First-principles data

With r2SCAN+rVV10, we obtain for BeAg2SiSe2S2 in Pc a bulk modulus of 70 GPa.
With r²SCAN, we obtain for ZrHfN2Cl2 in R3m a bulk modulus of 39 GPa.
Calculations on Y5Si3H in P63/mcm with r²SCAN yield a bulk modulus of 81 GPa.
Calculations on Ir2Os in Cmcm with r2SCAN+rVV10 yield a bulk modulus of 408 GPa.
Calculations on Ti2Hf5N8 in Cmcm with r²SCAN yield a bulk modulus of 262 GPa.
With r²SCAN, we obtain for ReHfCsN4 in R-3m a bulk modulus of 37 GPa.
Calculations on SnAlLa5BaN2 in P4/mmm with r²SCAN yield a bulk modulus of 62 GPa.
Calculations on ZrCe2O6 in P-3m1 with r²SCAN yield a bulk modulus of 207 GPa.
Calculations on Sn6In4Zn2Ba7Br2 in R3m with r2SCAN+rVV10 yield a bulk modulus of 33 GPa.
With r2SCAN+U, we obtain for CrCaSrF7 in Pnma a bulk modulus of 69 GPa.
Calculations on Co3Fe2Mn in P4/mmm with r²SCAN yield a bulk modulus of 206 GPa.
With r²SCAN, we obtain for Sc3C2Br in P-3m1 a bulk modulus of 106 GPa.
Calculations on GaIn2TlO5 in P63/mmc with r²SCAN yield a bulk modulus of 142 GPa.
Calculations on NiMgH3 in Pm-3m with r²SCAN yield a bulk modulus of 119 GPa.
Calculations on Ru4LaCaSi4 in P4/mmm with r²SCAN yield a bulk modulus of 125 GPa.
Calculations on Sn2NaAs2 in R-3m with LDA yield a bulk modulus of 42 GPa.
Calculations on Gd16Si7O40As in P1 with r²SCAN yield a bulk modulus of 137 GPa.
With r²SCAN, we obtain for RuBiS in Pbca a bulk modulus of 128 GPa.
Calculations on PtNb in P4/mmm with r²SCAN yield a bulk modulus of 249 GPa.
Calculations on SrAgSi in P-6m2 with PBEsol yield a bulk modulus of 50 GPa.
With r²SCAN, we obtain for TaHf2ScC4 in R-3m a bulk modulus of 239 GPa.
With r2SCAN+rVV10, we obtain for RuTeS in P213 a bulk modulus of 146 GPa.
With r²SCAN, we obtain for Lu2CuAl in P4/mmm a bulk modulus of 78 GPa.
With r2SCAN+rVV10, we obtain for CdK2GeSe4 in I-42m a bulk modulus of 27 GPa.